Relaxed structures from a DFT study of interstitial H near the interface of Al2O3 on cation-terminated In0.5Ga0.5As(001)

They can include metastable forms and reference structures, such as a clean host or a free molecule. Learned potentials proposed many of the starting structures, and made any amorphous part.

A periodic cell (Al58As48Ga28H3In28O98, charge -1), relaxed in r2SCAN:
263
Lattice="11.849 0 0 0 11.7451 0 0.4268 0.5867 31.418" pbc="T T T"
In 6.544 5.629 0.015
In 0.456 0.127 0.051
Ga 9.107 3.139 0.085
O 7.893 10.618 0.108
Ga 2.668 3.306 0.216
In 11.443 6.62 0.256
In 6.147 0.082 0.437
Ga 8.986 9.293 0.828
Ga 2.919 9.194 0.862
As 4.404 4.735 1.493
As 7.672 1.819 1.647
As 10.282 4.716 1.641
As 7.562 7.473 1.727
As 1.704 1.669 1.809
As 1.571 7.472 1.811
As 10.569 10.781 1.872
As 4.455 10.64 1.997
In 0.081 3.227 3.102
In 5.952 3.278 3.066
Ga 9.052 0.372 3.21
Ga 3.139 6.084 3.165
Ga 8.916 6.08 3.226
In 6.034 8.968 3.268
In 0.11 9.119 3.304
Ga 3.039 0.357 3.381
As 1.734 4.633 4.606
As 7.683 10.536 4.598
As 4.503 1.798 4.7
As 10.353 1.837 4.692
As 7.561 4.631 4.674
As 4.375 7.587 4.706
As 10.336 7.568 4.656
As 1.726 10.546 4.772
In 6.09 0.241 6.106
Ga 3.084 3.219 6.139
In 0.145 6.121 6.092
Ga 9.003 9.072 6.114
In 0.086 0.311 6.15
Ga 8.969 3.225 6.162
In 6.019 6.137 6.156
Ga 3.073 9.076 6.206
As 7.647 1.717 7.612
As 1.726 1.752 7.604
As 4.434 4.665 7.62
As 10.383 4.674 7.582
As 1.703 7.586 7.613
As 7.632 7.627 7.594
As 4.487 10.543 7.598
As 10.358 10.535 7.588
Ga 3.115 0.272 9.043
Ga 9.026 6.15 9.032
Ga 9.015 0.25 9.078
In 6.048 3.192 9.078
In 11.963 3.203 9.089
Ga 3.077 6.128 9.076
In 6.04 9.07 9.108
In 11.944 9.06 9.069
As 4.459 1.727 10.539
As 10.389 1.701 10.547
As 1.704 4.694 10.544
As 7.677 4.681 10.493
As 4.458 7.551 10.549
As 10.376 7.567 10.541
As 1.747 10.526 10.465
As 7.654 10.535 10.549
Ga 3.055 9.034 11.949
In 0.192 0.227 11.981
In 6.1 0.301 12.028
Ga 3.089 3.225 11.975
Ga 9.029 3.223 11.979
In 6.105 6.11 12.03
Ga 8.998 9.024 11.995
In 11.973 6.131 12.074
As 4.449 10.486 13.336
As 1.728 1.776 13.421
As 10.438 10.454 13.376
As 7.687 1.819 13.472
As 4.495 4.63 13.46
As 10.399 4.617 13.524
As 1.698 7.646 13.527
As 7.68 7.566 13.528
Ga 3.154 12.012 14.745
Ga 9.137 12.008 14.758
Ga 3.139 6.138 14.869
In 6.052 9.138 14.894
In 11.979 3.131 15.033
Ga 9.021 6.047 15.023
In 5.988 3.135 15.052
In 11.804 8.972 15.057
As 7.644 10.764 16.132
As 1.613 10.7 16.164
As 1.922 4.575 16.325
As 4.608 1.341 16.379
As 4.461 7.621 16.379
As 10.44 1.549 16.459
As 7.654 4.585 16.515
As 10.352 7.404 16.668
Ga 2.758 9.031 17.465
Ga 8.73 9.145 17.531
Ga 3.153 2.784 17.613
In 6.393 6.508 17.768
In 0.507 0.441 18.05
Ga 9.035 2.922 17.96
In 0.536 5.998 17.983
O 1.468 7.849 18.166
O 7.206 8.329 18.353
In 6.368 11.941 18.364
O 1.602 2.187 18.543
H 9.903 3.896 18.816
O 8.06 1.656 18.904
O 4.358 3.308 18.943
O 2.51 9.981 19.105
O 8.757 10.152 19.158
O 3.465 6.05 19.51
O 4.036 0.655 19.686
O 0.747 4.738 19.704
Al 1.161 8.678 19.688
Al 7.064 9.458 19.746
Al 4.637 4.824 19.763
O 6.136 5.825 19.765
O 11.382 9.357 19.833
Al 1.166 3.045 20.023
O 11.681 11.797 19.971
Al 10.184 10.71 20.128
Al 3.683 10.787 20.175
O 5.213 9.7 20.314
Al 4.348 2.199 20.542
O 11.978 7.183 20.585
Al 8.069 1.525 20.701
O 11.493 2.578 20.787
O 6.291 2.177 20.854
Al 3.207 6.859 20.985
O 2.362 8.359 21
O 9.623 0.565 21.123
O 2.605 3.009 21.061
H 5.081 9.149 21.104
Al 0.546 5.634 21.198
O 7.251 8.266 21.156
Al 6.283 6.734 21.316
O 4.808 4.041 21.362
Al 10.968 8.458 21.398
O 8.59 3.162 21.458
O 9.594 9.722 21.534
Al 11.447 0.915 21.616
Al 10.322 3.369 21.895
Al 6.717 3.7 21.854
O 3.049 10.691 21.881
O 7.385 11.919 21.869
O 2.209 5.714 21.972
O 4.652 7.024 21.984
O 11.012 5.006 22.143
O 4.325 1.264 22.203
O 6.989 5.453 22.318
O 1.251 1.024 22.387
Al 3.115 4.12 22.413
O 9.869 7.453 22.445
Al 6.024 1.101 22.545
Al 8.467 8.627 22.502
Al 2.124 9.279 22.516
O 0.322 9.135 22.553
Al 2.871 0.47 22.815
Al 9.017 11.476 22.769
O 10.892 11.536 23.093
O 11.016 2.422 23.235
O 6.557 2.714 23.31
Al 10.324 6.074 23.429
O 1.624 3.815 23.591
O 4.186 4.805 23.679
O 2.885 8.139 23.671
O 8.519 9.998 23.719
Al 1.033 2.143 23.783
Al 3.807 6.599 23.803
O 7.585 7.702 23.816
O 8.845 1.183 23.909
Al 11.81 10.293 23.871
Al 7.372 5.981 23.985
O 9.021 5.184 24.197
O 1.757 10.348 24.165
O 6.19 0.473 24.335
O 2.79 1.36 24.361
O 11.767 6.407 24.421
Al 7.346 1.793 24.558
Al 1.192 5.145 24.725
Al 10.319 1.677 24.845
O 5.235 6.823 24.794
Al 8.151 8.945 25.112
Al 2.388 9.003 25.144
O 12.094 1.487 25.217
Al 5.067 4.751 25.235
O 6.842 4.831 25.212
O 2.639 5.959 25.266
O 10.998 9.564 25.252
O 6.331 9.552 25.403
O 9.447 7.571 25.557
Al 8.559 4.146 25.685
Al 11.391 7.789 25.71
O 10.237 3.355 25.774
Al 6.079 11.251 25.814
Al 3.71 1.516 25.865
O 4.644 3.087 25.945
Al 5.374 8.176 25.929
O 7.825 2.532 26.038
O 9.749 0.503 26.241
O 1.23 8.313 26.249
O 1.033 4.322 26.299
O 3.712 8.783 26.268
O 4.582 11.843 26.508
O 8.576 9.703 26.71
Al 10.266 10.518 26.699
Al 0.752 1.057 26.814
O 4.545 5.386 26.928
Al 2.628 5.116 27.014
O 11.129 6.565 27.04
O 2.404 1.508 27.107
Al 11.422 3.662 27.071
Al 9.365 6.652 27.054
O 6.564 7.488 27.105
O 12.097 11.187 27.054
O 8.725 5.037 27.241
O 6.951 12.055 27.183
Al 8.464 1.282 27.329
Al 2.592 8.098 27.627
Al 4.869 3.68 27.718
O 11.561 2.069 27.857
O 1.919 6.448 27.996
Al 7.622 8.837 28.044
O 3.111 3.817 28.199
Al 5.6 6.341 28.15
O 10.817 9.457 28.204
Al 5.425 12.114 28.329
O 4.923 2.101 28.442
Al 12.102 6.201 28.433
O 4.16 7.565 28.442
O 8.81 2.656 28.52
O 6.279 4.619 28.48
O 8.86 7.459 28.473
O 6.055 9.722 28.457
Al 12.206 10.424 28.61
Al 3.091 1.961 28.738
Al 8.023 4.213 28.707
O 11.743 4.491 28.674
O 1.95 9.533 28.707
O 9.243 12.037 28.781
O 3.721 11.907 29.125
Al 10.555 1.412 29.204
Al 5.194 8.576 29.446
Al 9.993 8.475 29.453
O 8.436 9.499 29.527
O 11.428 7.18 29.667
O 11.743 11.776 29.714
O 6.19 7.125 29.76
Al 3.026 10.49 29.763
Al 8.079 11.164 29.766
O 6.529 12.047 29.812
O 1.729 2.131 29.902
Al 0.642 3.533 29.999
O 8.34 4.746 30.42
O 10.896 2.673 30.553
O 4.18 9.401 30.591
H 4.136 3.255 30.661
O 1.495 4.647 31.048
O 10.476 8.826 31.166
O 2.148 10.804 31.252

A periodic cell (Al58As48Ga28H3In28O98, charge +1), relaxed in HSE06:
263
Lattice="11.849 0 0 0 11.7451 0 0.4268 0.5867 31.418" pbc="T T T"
In 6.496 5.661 0.022
In 0.509 0.108 0.087
Ga 9.074 3.147 0.079
O 7.88 10.598 0.147
Ga 2.673 3.316 0.246
In 11.418 6.615 0.283
In 6.146 0.054 0.49
Ga 2.922 9.153 0.837
Ga 8.973 9.274 0.859
As 4.413 4.722 1.528
As 7.669 1.806 1.667
As 10.272 4.697 1.655
As 1.714 1.663 1.838
As 1.56 7.456 1.825
As 7.545 7.454 1.76
As 10.579 10.762 1.886
As 4.443 10.596 2.014
In 0.066 3.205 3.118
In 5.957 3.255 3.09
Ga 9.053 0.354 3.225
Ga 3.126 6.066 3.187
Ga 8.91 6.054 3.246
In 6.021 8.942 3.299
In 0.112 9.1 3.323
Ga 3.038 0.322 3.403
As 1.721 4.604 4.628
As 7.673 10.512 4.623
As 4.507 1.769 4.721
As 10.354 1.811 4.721
As 7.558 4.603 4.706
As 10.34 7.543 4.676
As 4.375 7.554 4.742
As 1.72 10.516 4.806
In 6.08 0.211 6.13
In 0.138 6.09 6.11
Ga 8.998 9.041 6.129
In 11.927 0.279 6.17
Ga 3.076 3.183 6.154
Ga 8.964 3.193 6.191
In 6.017 6.104 6.182
Ga 3.069 9.038 6.236
As 1.717 1.714 7.634
As 7.639 1.677 7.649
As 4.433 4.624 7.647
As 10.387 4.643 7.619
As 7.633 7.588 7.626
As 4.483 10.508 7.637
As 10.354 10.502 7.617
As 1.696 7.54 7.651
Ga 3.089 0.222 9.072
Ga 9.008 0.206 9.106
In 6.034 3.149 9.097
In 11.961 3.165 9.107
Ga 3.076 6.076 9.104
Ga 9.027 6.113 9.065
In 6.052 9.039 9.124
In 11.934 9.02 9.079
As 7.669 4.63 10.525
As 1.7 10.485 10.519
As 4.457 1.664 10.566
As 10.395 1.658 10.58
As 1.706 4.63 10.591
As 4.467 7.52 10.568
As 10.386 7.536 10.587
As 7.657 10.488 10.607
Ga 3.048 8.99 11.949
Ga 3.074 3.124 12
Ga 9.025 3.165 11.992
In 6.112 6.082 12.03
Ga 9.014 8.983 12.047
In 11.986 11.917 12.045
In 6.084 0.249 12.056
In 11.993 6.099 12.089
As 4.512 4.556 13.434
As 4.423 10.439 13.373
As 1.723 1.667 13.503
As 7.676 1.761 13.512
As 10.401 4.581 13.521
As 10.392 10.424 13.52
As 7.684 7.52 13.574
As 1.731 7.602 13.56
Ga 3.18 6.046 14.832
Ga 3.132 11.893 14.849
In 5.982 9.034 14.88
Ga 9.022 11.952 14.887
In 6.025 3.146 15.035
In 11.933 3.069 15.006
Ga 9.057 5.998 15.031
In 11.918 8.982 15.099
As 1.92 4.496 16.274
As 7.465 10.661 16.269
As 4.606 1.383 16.372
As 4.562 7.416 16.399
As 1.713 10.592 16.434
As 10.384 1.532 16.497
As 7.688 4.542 16.547
As 10.436 7.381 16.627
Ga 2.931 8.798 17.538
Ga 8.831 9.103 17.499
Ga 3.142 2.798 17.633
In 0.573 5.911 17.908
In 6.585 6.49 17.885
In 0.418 0.498 18.046
Ga 8.925 2.841 18.005
O 1.462 7.855 18.239
In 6.251 12.085 18.295
O 1.614 2.159 18.573
O 7.588 8.172 18.587
H 4.848 9.298 18.826
O 8.904 10.336 18.942
O 7.881 1.561 18.956
O 4.345 3.317 18.958
H 9.745 3.713 18.999
O 3.938 9.56 19.024
O 3.393 6.033 19.49
O 4.418 0.67 19.605
O 0.673 4.717 19.696
Al 4.584 4.837 19.777
O 6.083 5.815 19.808
Al 0.832 8.336 19.766
O 11.302 9.345 19.919
O 6.163 10.443 19.884
Al 1.157 3.031 20.038
Al 7.623 9.366 19.975
O 11.687 11.793 19.978
Al 10.177 10.771 20.102
Al 4.406 10.817 20.317
Al 4.402 2.245 20.571
O 11.744 7.086 20.628
Al 8.015 1.541 20.777
O 11.492 2.57 20.82
O 2.23 8.364 20.835
O 6.283 2.253 20.928
Al 3.098 6.843 20.96
O 9.576 0.538 21.104
O 2.595 2.967 21.065
Al 0.424 5.552 21.226
O 9.221 9.538 21.236
O 7.11 8.188 21.293
O 4.745 4.048 21.379
Al 6.16 6.703 21.372
Al 10.802 8.444 21.448
O 8.576 3.15 21.519
Al 11.447 0.902 21.639
O 3.28 10.601 21.766
Al 10.304 3.33 21.95
Al 6.707 3.735 21.938
O 2.094 5.686 21.925
O 4.517 6.946 21.973
O 7.373 12.027 21.992
O 4.323 1.17 22.163
O 10.916 4.983 22.219
O 1.269 0.931 22.397
Al 3.064 4.122 22.41
O 6.905 5.475 22.406
Al 2.133 9.276 22.377
O 9.797 7.487 22.546
O 12.132 9.108 22.496
Al 8.335 8.575 22.584
Al 5.993 1.152 22.661
Al 8.967 11.567 22.842
Al 2.883 12.079 22.835
O 10.845 11.428 22.954
O 11.03 2.332 23.231
O 6.524 2.748 23.39
Al 10.249 6.092 23.524
O 1.605 3.785 23.59
O 2.838 8.114 23.552
O 4.143 4.784 23.689
O 8.565 10.003 23.676
Al 1.078 2.086 23.789
Al 3.797 6.592 23.801
Al 11.825 10.285 23.808
O 8.869 1.222 23.983
O 7.572 7.737 23.956
O 1.824 10.375 23.977
Al 7.212 6.039 24.101
O 8.922 5.245 24.273
O 6.189 0.516 24.414
O 2.82 1.299 24.357
O 11.75 6.403 24.425
Al 7.355 1.827 24.626
Al 1.182 5.148 24.719
O 5.286 6.855 24.703
Al 10.326 1.749 24.94
Al 2.419 9.003 25.024
Al 8.209 9.001 25.149
O 12.106 1.486 25.225
Al 5.022 4.648 25.234
O 2.625 5.996 25.222
O 11.05 9.626 25.231
O 6.776 4.807 25.277
O 6.386 9.613 25.42
O 9.52 7.629 25.565
Al 8.537 4.197 25.737
Al 11.422 7.824 25.707
O 10.261 3.426 25.788
Al 3.705 1.483 25.897
Al 5.431 8.206 25.872
Al 6.102 11.281 25.898
O 4.62 3.047 25.968
O 7.864 2.57 26.073
O 3.747 8.796 26.135
O 1.269 8.371 26.165
O 9.772 0.559 26.303
O 1.05 4.348 26.299
O 4.594 11.847 26.569
O 8.63 9.763 26.715
Al 10.319 10.566 26.714
Al 0.754 1.099 26.842
O 4.525 5.392 26.876
Al 2.628 5.148 27.012
O 2.407 1.522 27.13
Al 11.44 3.72 27.105
O 11.169 6.61 27.05
Al 9.405 6.702 27.063
O 6.605 7.509 27.055
O 12.115 11.226 27.062
O 6.97 12.113 27.237
O 8.728 5.106 27.266
Al 8.481 1.344 27.406
Al 2.631 8.15 27.545
Al 4.853 3.709 27.735
O 11.563 2.115 27.87
O 1.943 6.514 27.953
Al 7.663 8.885 28.048
Al 5.614 6.375 28.093
O 3.105 3.855 28.202
O 10.862 9.49 28.207
O 4.2 7.62 28.336
Al 12.142 6.254 28.448
O 6.097 9.736 28.446
Al 5.44 12.176 28.387
O 4.92 2.148 28.481
O 8.741 2.734 28.537
O 6.255 4.669 28.456
O 8.889 7.516 28.47
O 2.006 9.573 28.644
Al 0.409 10.444 28.605
Al 7.991 4.28 28.73
O 11.788 4.542 28.692
Al 3.092 1.997 28.768
O 9.268 12.125 28.859
O 3.739 11.948 29.161
Al 10.647 1.404 29.254
Al 5.212 8.59 29.405
Al 10.024 8.518 29.462
O 8.484 9.562 29.51
O 6.176 7.131 29.733
O 11.476 7.231 29.681
Al 3.058 10.504 29.748
O 11.809 11.784 29.723
Al 8.1 11.209 29.804
O 1.723 2.156 29.916
O 6.538 12.067 29.857
Al 0.65 3.566 30.033
O 8.299 4.787 30.449
O 10.897 2.707 30.554
O 4.191 9.389 30.559
H 4.129 3.257 30.676
O 1.505 4.661 31.087
O 10.452 8.807 31.192
O 2.161 10.777 31.231

A periodic cell (Al58As48Ga28H3In28O98, net moment 1 μB), relaxed in HSE06:
263
Lattice="11.849 0 0 0 11.7451 0 0.4268 0.5867 31.418" pbc="T T T"
In 6.517 5.647 0.028
In 0.517 0.091 0.099
Ga 9.086 3.128 0.074
O 7.884 10.589 0.136
Ga 2.685 3.306 0.243
In 11.421 6.617 0.286
In 6.151 0.055 0.466
Ga 2.942 9.158 0.856
Ga 8.98 9.273 0.855
As 4.409 4.739 1.517
As 10.269 4.702 1.647
As 7.661 1.812 1.655
As 1.707 1.675 1.837
As 1.558 7.471 1.827
As 7.543 7.465 1.754
As 10.572 10.773 1.882
As 4.451 10.624 2.012
In 0.068 3.228 3.115
In 5.953 3.276 3.078
Ga 9.049 0.376 3.217
Ga 3.126 6.087 3.183
Ga 8.911 6.074 3.238
In 6.027 8.967 3.292
In 0.111 9.122 3.321
Ga 3.038 0.352 3.398
As 1.71 4.643 4.621
As 7.664 10.55 4.612
As 4.494 1.809 4.709
As 10.341 1.848 4.705
As 7.544 4.639 4.688
As 4.363 7.596 4.725
As 10.326 7.578 4.663
As 1.708 10.559 4.79
In 6.071 0.259 6.115
Ga 3.067 3.232 6.147
In 0.126 6.139 6.102
Ga 8.99 9.086 6.119
In 11.919 0.327 6.159
Ga 8.954 3.241 6.175
In 6.008 6.151 6.166
Ga 3.059 9.093 6.22
As 7.614 1.742 7.621
As 1.697 1.776 7.616
As 4.416 4.687 7.626
As 10.361 4.704 7.599
As 1.673 7.613 7.624
As 7.612 7.648 7.604
As 4.46 10.576 7.616
As 10.337 10.562 7.595
Ga 3.074 0.301 9.064
Ga 8.985 0.28 9.076
In 6.023 3.223 9.083
In 11.941 3.236 9.09
Ga 3.056 6.158 9.073
Ga 9.003 6.182 9.053
In 6.027 9.107 9.099
In 11.922 9.098 9.071
As 10.349 1.748 10.54
As 1.676 4.733 10.546
As 7.634 4.718 10.513
As 4.434 7.603 10.534
As 1.679 10.578 10.502
As 4.429 1.768 10.55
As 10.362 7.616 10.558
As 7.624 10.572 10.559
Ga 3.022 9.074 11.932
In 6.066 0.341 12.021
In 11.952 0.286 12.008
Ga 3.052 3.265 11.977
Ga 9.002 3.262 11.98
In 6.062 6.173 12.021
Ga 8.978 9.075 12.004
In 11.967 6.184 12.073
As 4.402 10.539 13.325
As 1.648 1.851 13.425
As 10.357 10.524 13.445
As 7.642 1.86 13.476
As 4.44 4.71 13.459
As 10.377 4.68 13.508
As 7.654 7.612 13.524
As 1.706 7.684 13.538
Ga 3.072 0.319 14.698
Ga 9.013 0.306 14.842
In 5.997 9.165 14.841
Ga 3.096 6.162 14.939
In 5.984 3.261 14.988
In 11.962 3.263 15.048
Ga 9.032 6.118 15.011
In 11.833 9.04 15.018
As 1.621 10.739 16.192
As 7.447 10.803 16.226
As 4.476 1.551 16.261
As 10.387 1.662 16.433
As 4.556 7.617 16.42
As 7.675 4.623 16.501
As 1.776 4.751 16.47
As 10.394 7.491 16.616
Ga 2.861 9.059 17.396
Ga 8.766 9.194 17.392
Ga 3.068 2.946 17.606
In 6.518 6.516 17.848
In 0.414 0.565 17.94
Ga 9.021 3.001 17.995
In 6.181 0.66 18.208
O 1.487 8.016 18.163
In 0.433 6.191 18.254
O 7.565 8.192 18.514
O 1.627 2.159 18.567
O 8.032 1.731 18.945
H 9.87 3.968 18.881
O 4.34 3.294 18.95
O 8.909 10.301 18.954
H 5.493 9.315 19.12
O 2.83 9.987 19.106
O 3.406 6.005 19.517
Al 1.369 8.979 19.61
O 4.357 0.639 19.675
O 0.735 4.637 19.748
Al 4.599 4.806 19.779
O 6.091 5.801 19.79
O 5.668 9.907 19.862
O 11.694 11.823 19.881
Al 7.776 9.201 19.97
O 11.546 9.391 19.959
Al 1.171 2.973 20.061
Al 10.261 10.703 20.065
Al 4.005 10.765 20.197
O 11.741 6.946 20.442
Al 4.384 2.213 20.588
Al 8.07 1.513 20.73
O 11.497 2.514 20.845
O 6.306 2.191 20.907
Al 3.104 6.781 20.998
O 2.259 8.286 20.967
O 9.612 0.452 21.097
O 2.613 2.915 21.094
O 9.337 9.384 21.14
Al 0.452 5.515 21.228
O 7.221 8.084 21.276
Al 10.997 8.306 21.325
O 4.773 4.003 21.377
Al 6.184 6.652 21.371
O 8.61 3.098 21.534
Al 11.469 0.837 21.599
O 3.172 10.599 21.83
Al 6.729 3.671 21.924
O 7.392 11.929 21.905
Al 10.332 3.287 21.974
O 2.115 5.639 21.981
O 4.547 6.891 21.998
O 4.335 1.183 22.208
O 10.973 4.921 22.253
O 1.264 0.911 22.401
Al 3.078 4.069 22.433
O 6.932 5.411 22.392
O 9.929 7.415 22.513
Al 8.475 8.468 22.548
O 0.313 8.996 22.543
Al 2.14 9.216 22.485
Al 6.025 1.079 22.604
Al 9 11.506 22.803
Al 2.89 12.101 22.833
O 10.883 11.361 22.93
O 11.029 2.307 23.277
O 6.559 2.672 23.364
Al 10.3 6.032 23.528
O 1.625 3.73 23.619
O 2.891 8.074 23.636
O 8.622 9.923 23.616
O 4.168 4.734 23.699
Al 1.051 2.047 23.8
Al 3.826 6.542 23.806
Al 11.812 10.193 23.816
O 7.632 7.665 23.912
O 8.887 1.133 23.966
Al 7.263 5.97 24.078
O 1.784 10.29 24.069
O 8.96 5.184 24.269
O 2.804 1.258 24.377
O 6.228 12.178 24.374
O 11.777 6.349 24.466
Al 7.375 1.753 24.597
Al 1.207 5.093 24.735
O 5.31 6.799 24.723
Al 10.327 1.697 24.947
Al 8.229 8.944 25.111
Al 2.42 8.953 25.097
O 12.103 1.437 25.245
Al 5.041 4.629 25.248
O 6.801 4.758 25.267
O 2.652 5.928 25.253
O 11.042 9.562 25.255
O 6.398 9.549 25.393
O 9.523 7.57 25.571
Al 8.549 4.142 25.737
Al 11.429 7.764 25.729
O 10.264 3.371 25.815
Al 3.71 1.452 25.895
Al 5.434 8.156 25.878
Al 6.116 11.226 25.87
O 7.879 2.506 26.043
O 4.629 3.018 25.976
O 1.269 8.306 26.227
O 3.757 8.739 26.201
O 9.775 0.507 26.308
O 1.059 4.296 26.319
O 4.612 11.81 26.543
O 8.625 9.712 26.694
Al 10.319 10.515 26.715
Al 0.765 1.045 26.849
O 4.54 5.356 26.901
Al 2.637 5.099 27.025
O 2.417 1.477 27.135
Al 11.451 3.666 27.116
O 11.162 6.556 27.073
Al 9.4 6.653 27.07
O 6.589 7.472 27.079
O 12.123 11.175 27.077
O 6.98 12.056 27.222
O 8.714 5.061 27.267
Al 8.481 1.302 27.4
Al 2.632 8.086 27.597
Al 4.862 3.668 27.745
O 11.576 2.062 27.885
O 1.944 6.449 27.988
Al 7.651 8.848 28.034
Al 5.607 6.34 28.125
O 3.115 3.806 28.214
O 10.851 9.453 28.215
O 4.188 7.56 28.407
O 6.079 9.707 28.433
Al 5.446 12.119 28.364
O 4.931 2.098 28.477
O 8.699 2.692 28.533
O 6.248 4.635 28.49
Al 12.137 6.203 28.468
O 8.881 7.479 28.47
Al 0.407 10.392 28.618
Al 7.984 4.246 28.735
O 11.779 4.491 28.704
O 2.001 9.52 28.684
Al 3.103 1.95 28.767
O 9.277 12.091 28.861
O 3.744 11.9 29.144
Al 10.669 1.344 29.266
Al 5.219 8.565 29.422
Al 10.01 8.483 29.462
O 8.466 9.529 29.5
O 6.203 7.12 29.746
O 11.465 7.194 29.689
O 11.818 11.733 29.74
Al 3.061 10.471 29.761
Al 8.101 11.179 29.795
O 6.539 12.03 29.842
O 1.734 2.114 29.921
Al 0.66 3.523 30.035
O 8.313 4.768 30.446
O 10.904 2.663 30.559
O 4.208 9.375 30.58
H 4.147 3.236 30.685
O 1.512 4.632 31.075
O 10.452 8.801 31.184
O 2.179 10.772 31.246
